Calculated properties

trigonal SrZrWO$_6$ [P$\bar{3}$1c] / r²SCAN / one-dimensional r.m.s. amplitude of vibration of strontium atoms at 298 K: 0.101 Å / one-dimensional r.m.s. amplitude of vibration of zirconium atoms at 298 K: 0.101 Å / one-dimensional r.m.s. amplitude of vibration of tungsten atoms at 298 K: 0.089 Å / one-dimensional r.m.s. amplitude of vibration of oxygen atoms at 298 K: 0.103 Å
tetragonal TaMoO$_4$ [I4$_1$md] / r2SCAN+U / one-dimensional r.m.s. amplitude of vibration of tantalum atoms at 298 K: 0.062 Å / one-dimensional r.m.s. amplitude of vibration of molybdenum atoms at 298 K: 0.057 Å / one-dimensional r.m.s. amplitude of vibration of oxygen atoms at 298 K: 0.081 Å
trigonal tungsten sulfide selenide (WSeS) [P$\bar{3}$m1] / r2SCAN+rVV10 / one-dimensional r.m.s. amplitude of vibration of tungsten atoms at 298 K: 0.063 Å / one-dimensional r.m.s. amplitude of vibration of selenium atoms at 298 K: 0.072 Å / one-dimensional r.m.s. amplitude of vibration of sulfur atoms at 298 K: 0.073 Å
AgIn2AsSe2 [I-4m2] / r2SCAN+rVV10 / one-dimensional r.m.s. amplitude of vibration of silver atoms at 298 K: 0.214 Å / one-dimensional r.m.s. amplitude of vibration of indium atoms at 298 K: 0.123 Å / one-dimensional r.m.s. amplitude of vibration of arsenic atoms at 298 K: 0.113 Å / one-dimensional r.m.s. amplitude of vibration of selenium atoms at 298 K: 0.141 Å
trigonal CaPbMnCl$_6$ [P$\bar{3}$1c] / r2SCAN+U+rVV10 / one-dimensional r.m.s. amplitude of vibration of calcium atoms at 298 K: 0.139 Å / one-dimensional r.m.s. amplitude of vibration of lead atoms at 298 K: 0.131 Å / one-dimensional r.m.s. amplitude of vibration of manganese atoms at 298 K: 0.137 Å / one-dimensional r.m.s. amplitude of vibration of chlorine atoms at 298 K: 0.167 Å
trigonal BaCaFe$_4$O$_8$ [P$\bar{3}$1m] / r2SCAN+U / one-dimensional r.m.s. amplitude of vibration of barium atoms at 298 K: 0.107 Å / one-dimensional r.m.s. amplitude of vibration of calcium atoms at 298 K: 0.081 Å / one-dimensional r.m.s. amplitude of vibration of iron atoms at 298 K: 0.076 Å / one-dimensional r.m.s. amplitude of vibration of oxygen atoms at 298 K: 0.104 Å
cubic HoIn$_3$ [Pm$\bar{3}$m] / r²SCAN / one-dimensional r.m.s. amplitude of vibration of holmium atoms at 298 K: 0.087 Å / one-dimensional r.m.s. amplitude of vibration of indium atoms at 298 K: 0.100 Å
tetragonal Pt$_8$In$_2$As [P4/mmm] / r²SCAN / one-dimensional r.m.s. amplitude of vibration of platinum atoms at 298 K: 0.075 Å / one-dimensional r.m.s. amplitude of vibration of indium atoms at 298 K: 0.075 Å / one-dimensional r.m.s. amplitude of vibration of arsenic atoms at 298 K: 0.072 Å
rhombohedral strontium nitride hydride (Sr$_2$NH) [R$\bar{3}$m] / r²SCAN / one-dimensional r.m.s. amplitude of vibration of strontium atoms at 298 K: 0.092 Å / one-dimensional r.m.s. amplitude of vibration of nitrogen atoms at 298 K: 0.098 Å / one-dimensional r.m.s. amplitude of vibration of hydrogen atoms at 298 K: 0.185 Å
perite PbBiO$_2$Cl / r²SCAN / one-dimensional r.m.s. amplitude of vibration of lead atoms at 298 K: 0.100 Å / one-dimensional r.m.s. amplitude of vibration of bismuth atoms at 298 K: 0.092 Å / one-dimensional r.m.s. amplitude of vibration of oxygen atoms at 298 K: 0.101 Å / one-dimensional r.m.s. amplitude of vibration of chlorine atoms at 298 K: 0.146 Å
rhombohedral SrZr(BO$_3$)$_2$ [R$\bar{3}$] / r²SCAN / one-dimensional r.m.s. amplitude of vibration of strontium atoms at 298 K: 0.095 Å / one-dimensional r.m.s. amplitude of vibration of zirconium atoms at 298 K: 0.071 Å / one-dimensional r.m.s. amplitude of vibration of boron atoms at 298 K: 0.080 Å / one-dimensional r.m.s. amplitude of vibration of oxygen atoms at 298 K: 0.098 Å
orthorhombic ThCs2F6 [Immm] / r²SCAN / one-dimensional r.m.s. amplitude of vibration of cesium atoms at 298 K: 0.139 Å / one-dimensional r.m.s. amplitude of vibration of thorium atoms at 298 K: 0.101 Å / one-dimensional r.m.s. amplitude of vibration of fluorine atoms at 298 K: 0.148 Å
γ-BIBO / r²SCAN / one-dimensional r.m.s. amplitude of vibration of bismuth atoms at 298 K: 0.078 Å / one-dimensional r.m.s. amplitude of vibration of boron atoms at 298 K: 0.060 Å / one-dimensional r.m.s. amplitude of vibration of oxygen atoms at 298 K: 0.070 Å
CuAu-ordered Ga$_{0.5}$Al$_{0.5}$As [P$\bar{4}$m2] / r²SCAN / one-dimensional r.m.s. amplitude of vibration of gallium atoms at 298 K: 0.092 Å / one-dimensional r.m.s. amplitude of vibration of aluminum atoms at 298 K: 0.090 Å / one-dimensional r.m.s. amplitude of vibration of arsenic atoms at 298 K: 0.084 Å
rhombohedral Rb$_6$CaI$_8$ [R$\bar{3}$] / r2SCAN+rVV10 / one-dimensional r.m.s. amplitude of vibration of rubidium atoms at 298 K: 0.189 Å / one-dimensional r.m.s. amplitude of vibration of calcium atoms at 298 K: 0.160 Å / one-dimensional r.m.s. amplitude of vibration of iodine atoms at 298 K: 0.183 Å
orthorhombic strontium orthogermanate (Sr$_2$GeO$_4$) [Fddd] / r²SCAN / one-dimensional r.m.s. amplitude of vibration of strontium atoms at 298 K: 0.091 Å / one-dimensional r.m.s. amplitude of vibration of germanium atoms at 298 K: 0.079 Å / one-dimensional r.m.s. amplitude of vibration of oxygen atoms at 298 K: 0.103 Å